DFT results

Crystal & Space group & Case & Method & Theoretical bandgap energy [eV] \\
\hline
Co6WTa & No. 123 & lattice parameters set to TaWRu6 values & TPSS & 0.00 \\